1. SnSiGe3 (#12): SCAN (remark: doubtful: it includes the strain energy of another functional's geometry) mixing enthalpy with respect to C2/m SnSi4 and C2/m SnGe4 3.412 meV per atom